Simulation summary

PBE+D3 gives a sheet of Mg2ZnCl6 (C2/m) (2 layers) an electron affinity of 3.17 eV.
LDA gives a two-dimensional (2D) nanosheet of In₂TeSe (P6₃mc, no. 186) (3-layer) (remark: doubtful) an electron affinity of 4.69 eV.
HSEsol gives Se incorporated on the Br sublattice (Se_Br) in a sheet of MoAsBr (1/12 substitution) (remark: doubtful) an electron affinity of 5.87 eV.
LDA predicts that the (010) facet of BiSb₃Se₂Te₄ (Cm, no. 8) (6.3 Å thick film) has an electron affinity of 4.49 eV.
PBE gives the (100) facet of digallium pentatelluride (Ga₂Te₅) (I4/m, no. 87) (7.9 Å thick film) an electron affinity of 3.96 eV.
LDA predicts that the (112̄0) facet of LiNbO3-type zinc metastannate (8.0 Å thick film) has an electron affinity of 6.21 eV.
PBE+D3(BJ) gives the (001) facet of Mg₂ZnO₃ (Immm, no. 71) (18.1 Å thick film) an electron affinity of 2.91 eV.
HSE06 gives a (001) slab of barium chloride (BaCl₂) (about 9 Å thick, with iodine in place of the outermost chlorine) an electron affinity of 1.82 eV.
AM05 predicts that the (11-20) surface of CdZnS2 (P3m1) (6.0 Å film) has an electron affinity of 3.63 eV.
rev-vdW-DF2 gives a sheet of PbSnNF (Pmm2) (1 layer) (remark: doubtful) an electron affinity of 4.78 eV.
WC gives a neutral Se vacancy (site 2 of 3) in a sheet of Sb2Se3 (30-atom cell) an electron affinity of 4.45 eV.
WC gives a two-dimensional (2D) nanosheet of Ge₄H (F-terminated in place of the outermost H) an electron affinity of 6.70 eV.
HSE06@PBE gives a two-dimensional (2D) nanosheet of BiSbTe₃ (P2₁/m, no. 11) (1L nanosheet) an electron affinity of 4.03 eV.
PBE gives the (010) facet of InGaN₂ (Pmc2₁, no. 26) (17.7 Å thick film) an electron affinity of 4.67 eV.
r2SCAN gives a two-dimensional (2D) nanosheet of Al₂SeS an electron affinity of 3.37 eV.
r2SCAN gives the (001) facet of yttrium niobate (YNbO₄) (P2/c, no. 13) (7.9 Å thick film) an electron affinity of 3.47 eV.